First-principles data

r2SCAN+rVV10 gives a free-standing (111) slab of polar orthorhombic (Pca21) ZrO₂ with 8 cation layers (polar axis c, with 4 × (O replaced by 2 F) on each face per 46 Å² cell) (remark: not checked against measurements) an average bond length of 3-fold coordinated O at the negative polar surface of 2.12 Å, a mean net atomic charge from Bader analysis for oxygen bonded to 3 cations on the face at the negative end of the polarisation of -1.29 e, an average bond length of 4-fold coordinated O at the negative polar surface of 2.18 Å and a mean net atomic charge from Bader analysis for oxygen bonded to 4 cations on the face at the negative end of the polarisation of -1.32 e.